First-principles data

## Fe5NiO8 (R-3m, #166)
DFT-PBE results
remark: not the ground state
a-axis lattice constant: 5.960 Å
c-axis length: 14.67 Å
volumetric mass density: 5.144 g/cm^3
mean nearest-neighbour (NN) spacing: 1.961 Å

## MgLa4HgSe8 (I-4)
PET-MAD-S 1.6 (machine-learned potential) results
enthalpy of formation: -1.8 eV/atom

## Na4SSe (P4/mmm, #123), +2% biaxial strain in the (001) plane, other dimensions held
DFT (LDA) results
strain energy Es: 4.123 meV per atom
direction-averaged in-plane stress σip (positive for tension): 1.345 GPa

## Ta2NbCrN4 (P3m1, #156)
DFT-r2SCAN results
remark: doubtful
N(E) within ~0.2 eV of EF: 0.500 states/eV per atom

## hafnium titanate (P4/nbm, #125), -2.4% biaxial strain in the (001) plane, other dimensions held
SevenNet-0 (machine-learned potential) results
strain energy Es: 20.14 meV per atom
direction-averaged in-plane stress σip (positive for tension): -13.33 GPa

## Pb2ZrTiO6 (P4/mmm)
r2SCAN+rVV10 results
remark: doubtful
electron band mass: 0.80 m_0

## CdHgZnTe3 (P3m1)
PET-OMat-S (machine-learned potential) results
bulk modulus K: 36 GPa

## molybdenum tetraboride (Immm, #71)
revTPSS results
N(E) within ~0.2 eV of EF: 0.081 states/eV per atom